DFT results

[DFT-PBEsol] MgZn2S3 in R3m, Cu_Zn defect (site 1 of 2), substitution level 1/8: length of lattice vector a = 3.823 Å, c-axis length = 28.48 Å, doped-site bond distance d_avg, averaged over the 4 nearest neighbours = 2.290 Å, atomic volume change ΔΩ/Ω_0 = -1.029 %
[DFT-PBEsol] MgRuSn4 in I4/mcm, neutral Ru-on-Mg antisite, 24-atom cell: mean density of states in a window of roughly ±0.4 eV centred on E_F = 0.342 states/eV per atom
[DFT (LDA)] VMoNi4 in C2/m, (110) face, 9.8 Å thin film: workfunction = 4.72 eV
[r2SCAN+D3(BJ)] TiSnSe4 in P2/m, As_Se defect (next to 1 Sn and 2 Ti), substitution level 1/16: ΔE_sub = 1.15 eV
[DFT-PBEsol] Al2B2As3Sb in Cm, (010) face, 9.3 Å thin film: CBM depth below vacuum = 4.47 eV
[DFT-PBEsol] Zn2Ti3O8 in R-3m, (0001) face, 9.4 Å thin film: valence band maximum below the vacuum level = 6.81 eV
[DFT-r2SCAN] calcite-type GaBO3 in R-3c, Zn substituting for B, 1 in 8: M_tot per cell = 1 μB, largest on-site spin moment = 0.190 μB
[DFT-r2SCAN] LaBi2 in Cmce, (110) face, 9.2 Å thin film: mean density of states in a window of roughly ±0.2 eV centred on E_F = 0.785 states/eV per atom
[PBE+U] Sr2ZrTiO6 in I4/m, (100) surface, 8.4 Å film: CBM depth below vacuum = 2.60 eV
[SevenNet-l3i5 (machine-learned potential)] K2WBr5Cl in I4mm: highest Γ-point phonon frequency of the simulation cell = 285.3 cm-1
[DFT-PBEsol] ScCu2InO4 in C2/m, F_O defect (site 1 of 2), (001) biaxial strain ε_∥ = -0.75% (ordered-cell indexing), 1 of 16 sublattice sites: length of lattice vector a = 11.47 Å, lattice parameter b = 3.229 Å, c-axis length = 5.767 Å, ⟨d_NN⟩ at the dopant site = 1.923 Å, atomic volume change ΔΩ/Ω_0 = 1.402 %
[DFT-PBEsol] WGe2 in I4/mmm, (001) face, 4.1 Å thin film: surface energy = 1.73 J m⁻²
[DFT-PBEsol] HfTiSnSiO8 in I-4m2: formation energy from the elements = -2.67 eV/atom
[DFT-PBEsol] CoNi2Si6 in P-3m1, Zn substituting for Ni, 1 in 8: ΔE_sub = 3.18 eV
[DFT-PBEsol] CuInSe2 in R3m, (11-20) face, 4.1 Å thin film: CBM depth below vacuum = 4.04 eV [experiment: CuInSe2 (I-42d): electron affinity = 4.58 eV]
[HSE06@PBE] ordered W0.5Mo0.5Te2 in Pmma, 2D sheet, 1 ML: theoretical energy gap = 1.62 eV